Calculated properties

## Ru-Co compound RuCo5 (P-62m, #189)
r²SCAN+rVV10 results
remark: doubtful
ΔHf: 0.10 eV atom⁻¹

## BaNiCl6 (barium nickel chloride) (R-3m, #166), at 1 GPa
r2SCAN meta-GGA results
median energy of optical transitions: 1.634 eV

## MgZn3Se4 (magnesium zinc selenide) (P-43m, #215)
GW (G₀W₀@HSE06) results
theoretical direct gap Eg,dir: 3.178 eV

## CaRu2S5O (Cm), -2% uniaxial strain along [100]
PBEsol+DMFT results
largest lasting magnetic moment of any d shell in the paramagnetic regime: 0.200 μB
maximum instantaneous local moment of a d shell: 1.443 μB
m*/m_band: 1.235

## Ca3MgSi6 (Pm)
HSE06 hybrid DFT results
theoretical VBM–CBM gap: 0.00 eV

## RuK2O2F4 (C2/m, #12)
HSE06 hybrid DFT results
remark: doubtful: two programs disagree under PBEsol
average volume per atom: 15.3 Å³ per atom

## Mg-Pt compound MgPt2 (Fd-3m, #227)
HSE12s results
average volume per atom: 17.0 Å³ per atom

## AuBiS (P1)
PET-OMat-S (machine-learned potential) results
remark: without LO-TO splitting
highest-frequency Γ mode without LO–TO splitting: 351 cm-1

## Mg2TlAl2 (P2/m)
PET-MAD-S 1.6 (machine-learned potential) results
average volume per atom: 20.8 Å³ per atom

## MgSnO3 (R32)
DFT-LDA results
theoretical direct gap Eg,dir: 2.349 eV

## CuTa2O6 (copper tantalum oxide) (Cmmm, #65)
WC results
DOS within ~0.4 eV of EF: 0.447 states/eV per atom
largest atomic spin magnetic moment: 0.003 μB

## Li-Au compound LiAu5 (P2/m, #10)
DFT (PBEsol) results
average volume per atom: 16.5 Å³ per atom